compound  theory  density of states within about 0.2 eV of the Fermi energy [states/eV per atom]  avg. Fermi velocity vF [10⁵ m/s]  spin polarization near EF [%]  maximum atom-resolved spin moment [μB]  experimental value
tetrataenite (NiFe)  MS2  0.626  5.100  -52.35  2.805  Fe0.5Ni0.5 (alloy, Fm-3m): ordered moment = 2.54 μB (single crystal, for Fe, 300 K, disordered, neutron scattering)